alumina in R-3c, (01-12) cleavage through a layer of substitutional Si on Al sites, corundum-type structure, 2.05 Si per nm² or 1 per 2 primitive cells of the plane, neutral cell, cut between atomic planes 1.35 Å apart, with O outermost on both sides; PBEsol on rescaled r2SCAN geometries (remark: not checked against measurements; may depend on the slab's thickness); relaxed ΔW_sep per Si atom (bulk-to-surface E_seg, negative if embrittling) -2.53 eV; change in relaxed work of separation ΔW_sep/W_sep,0 relative to the pure crystal -22.4 %; relaxed W_sep (total for the two surfaces) 2.85 J m-2